DFT results

Q: What does r2SCAN+rVV10 give for monoclinic BiSbIBr (C2/m)?
A: The net magnetic moment is 0.00 μB/atom.

Task: estimate the r2SCAN+rVV10 result for RaZrS3 (Cmc21).
Answer: net magnetic moment 0.00 μB/atom

Q: What does DFT (r2SCAN) give for orthorhombic CaAgAl (Pnma)?
A: The net magnetic moment is 0.00 μB/atom.

Task: estimate the DFT (r2SCAN) result for hexagonal MoBP (P63/mmc).
Answer: net magnetic moment 0.00 μB/atom

Task: estimate the DFT (PBE) result for cubic NiMnTe (F-43m).
Answer: net magnetic moment 0.00 μB/atom

Task: estimate the hybrid DFT (HSE06) result for tetragonal La2Mn2SiO7 (P-421m).
Answer: net magnetic moment 0.00 μB/atom

Task: estimate the optB86b-vdW result for hexagonal Pb2CdF6 (P-62m).
Answer: net magnetic moment 0.00 μB/atom

Q: What does DFT (r2SCAN) give for tetragonal ZnGeN2 (P-4m2)?
A: The net magnetic moment is 0.00 μB/atom.

Task: estimate the r2SCAN+U+rVV10 result for monoclinic Mn2Se2O7 (C2).
Answer: net magnetic moment 0.00 μB/atom

Q: What does hybrid DFT (HSE06) give for monoclinic Rb2Sn2BrF5 (Cm)?
A: The net magnetic moment is 0.00 μB/atom.

Q: What does DFT (r2SCAN) give for monoclinic Rh5B2 (C2/c)?
A: The net magnetic moment is 0.00 μB/atom.

Task: estimate the r2SCAN+U result for monoclinic Li3YMo2O6 (C2/m).
Answer: net magnetic moment 0.00 μB/atom